Calculated properties

optB88-vdW//r2SCAN+rVV10 gives the reaction [C2F3O2]* + Ru(tmm)(CO)3 → [C2F3O2]Ru(tmm)(CO)2* + CO (Ru(tmm)(CO)3 = tricarbonyl(trimethylenemethane)ruthenium) at a full inhibitor layer of CF3COOH (bound by CF3COOH → C2O2F3* + ½ H2; 5.6 per nm²), less one molecule per cell, on pristine (100) surface of TiN (1.78 nm² surface unit cell) (remark: not checked against measurements; from a constrained structure, not a true saddle; its electronic state is in doubt) an activation energy Ea referenced to the adsorbed state of 5.35 eV.
rev-vdW-DF2//r2SCAN+rVV10 predicts that the reaction C3H7Cl2OSi* + H2O → C3H8Cl2OSi + OH* at a full inhibitor layer of trichloro(propyl)silane (bound by Si(nPr)Cl3 + H* → SiC3H7Cl2* + HCl; 2.5 per nm²) on amorphous HfO2 with 6.7 OH/nm² (1.19 nm² surface unit cell) (remark: r2SCAN+rVV10 missed its lab check on layers' densities and losses; one patch of a glass that a learned potential made) has an activation energy Ea referenced to the adsorbed state of 0.93 eV, an ETS − E(separated reactants) of 0.29 eV, a ΔE_rxn (separated reactants → adsorbed products) of 0.13 eV, a reaction energy from the separated reactants to the separated products of 0.85 eV and a product desorption energy of 0.71 eV.